According to r2SCAN, Te_{O} in monoclinic HfO2 (#14) (at the O site with 4 Hf neighbors (average distance 2.20 Å), spin moment 0 μB in the +6 charge state and 1 μB in the +5 charge state) (remark: it has rearranged away from the named sites; one charge is never the lowest (negative U); an unsure charge correction; one vibration describes it poorly; such barriers missed their lab check, and real ones can be far lower) has a classical barrier to electron trapping by the defect in charge state +6, from configuration-coordinate curves of 1.74 eV and an Eb (Marcus), electron capture, q = +6 of 0.67 eV.